Task: estimate the r2SCAN result for GeSi4C4Sn [P3m1].
Answer: DOS near E_F (about ±0.2 eV) 0.128 states/eV per atom

Task: estimate the SCAN result for V2PtNiSi4 [Pm, No. 6].
Answer: DOS near E_F (about ±0.2 eV) 0.344 states/eV per atom

Q: What does PBEsol give for nickelous oxide [P4_2/mnm, No. 136]?
A: The DOS near E_F (about ±0.2 eV) is 1.097 states/eV per atom.

Q: What does PBEsol give for Pd3GaBiS2 [R-3m] (+3% biaxial strain in the (10-10) plane, other dimensions held)?
A: The DOS near E_F (about ±0.2 eV) is 0.436 states/eV per atom.

Q: What does PBE give for WReS4 [P-6m2, No. 187] (using the WReSe4 cell parameters)?
A: The DOS near E_F (about ±0.2 eV) is 0.438 states/eV per atom.

Q: What does PBEsol give for Ba2HfTiSe6 [P-3m1, No. 164]?
A: The DOS near E_F (about ±0.2 eV) is 0.290 states/eV per atom.

Q: What does LDA give for VFe2Co [P4/mmm, No. 123] (uniaxial strain ∥ [100]: +0.75%) (remark: doubtful)?
A: The DOS near E_F (about ±0.2 eV) is 1.064 states/eV per atom, the average electron speed at the Fermi level is 2.042 10⁵ m/s, the spin polarization near E_F is -67.16 % and the max. atomic spin moment m_s is 1.669 μB.

Q: What does PBE give for CuNiP [P-62m]?
A: The DOS near E_F (about ±0.2 eV) is 0.520 states/eV per atom.

Task: estimate the WC result for Mo2Rh3 [P-3m1, No. 164] (P = 5 GPa).
Answer: DOS near E_F (about ±0.2 eV) 1.285 states/eV per atom

Q: What does PBE give for TaWTiN3 [P-6] (on the lattice of TaWMoN3) (remark: doubtful)?
A: The DOS near E_F (about ±0.2 eV) is 0.132 states/eV per atom.

Task: estimate the PBEsol result for RuCo2Cu [Cm, No. 8] ((100) in-plane biaxial strain of -3%).
Answer: DOS near E_F (about ±0.2 eV) 1.202 states/eV per atom, average electron speed at the Fermi level 2.488 10⁵ m/s, spin polarization near E_F -23.07 % and max. atomic spin moment m_s 1.552 μB

Task: estimate the PBEsol result for HgCdSeTe [Amm2, No. 38].
Answer: DOS near E_F (about ±0.2 eV) 0.241 states/eV per atom and average electron speed at the Fermi level 7.127 10⁵ m/s

Task: estimate the LDA result for VSSe [P3m1] (remark: doubtful).
Answer: DOS near E_F (about ±0.2 eV) 0.760 states/eV per atom and max. atomic spin moment m_s 0.006 μB

Task: estimate the r2SCAN result for NbWAl6 [P4/mmm, No. 123] (P = 12 GPa).
Answer: DOS near E_F (about ±0.2 eV) 0.359 states/eV per atom

Task: estimate the PBE result for WMo2 [P-3m1, No. 164] (using the NbMo2 cell parameters).
Answer: DOS near E_F (about ±0.2 eV) 0.574 states/eV per atom

Task: estimate the r2SCAN result for Ni3Cu3Sn2 [Pm, No. 6] (uniaxial strain ∥ [100]: -2%).
Answer: DOS near E_F (about ±0.2 eV) 0.446 states/eV per atom, strain energy 1.453 meV per atom and σ_uniaxial (tensile > 0) -1.861 GPa